{"compound": "Zn2SeS", "space_group": "P-4m2", "method": "LDA", "energy of mixing ΔE_mix (reference states: ZnS and ZnSe, both in space group F4̄3m) [meV per atom]": 10.47}
{"compound": "HfTiO₄ (hafnium titanate)", "space_group": "Pmc2₁", "method": "PBEsol", "calculated widest DOS gap near the Fermi level EF [eV]": 2.754, "calculated HOMO-LUMO energy gap ΔEHL [eV]": 2.754, "measured": "HfTiO4 (orthorhombic, Pbcn): optical gap 3.42 eV (film, as deposited, indirect allowed transition, XPS Hf:Ti 0.48:0.52, optical absorption)"}
{"compound": "Ni3Sn", "space_group": "Pmmn", "system": "neutral Ni vacancy (site 2 of 2), 32-atom cell, Sn-rich", "method": "PET-OMAD-S (machine-learned potential)", "formation energy E_f [eV]": 0.5}
{"compound": "CuAu-type NaBi(110) surface", "system": "film thickness 12.0 Å", "method": "r2SCAN+rVV10", "WF [eV]": 3.6}
{"compound": "alpha-lithia", "method": "PBE+D3(BJ)", "E_f [eV/atom]": -1.9, "measured": "formation enthalpy -142.6 kcal/mol (anti-fluorite, 298 K)"}
{"compound": "CoWP", "space_group": "Pnma", "system": "(001) surface, 10.0 Å film", "method": "revPBE", "WF [eV]": 3.9}
{"compound": "AlGaP₂O₈", "space_group": "C2", "method": "PBEsol", "volume per atom [Å^3/atom]": 15}
{"compound": "Cu₃Sn(0001) surface", "space_group": "P6₃/mmc", "system": "film thickness 4.3 Å", "method": "PBEsol", "DOS within ~0.2 eV of EF [states/eV per atom]": 0.494}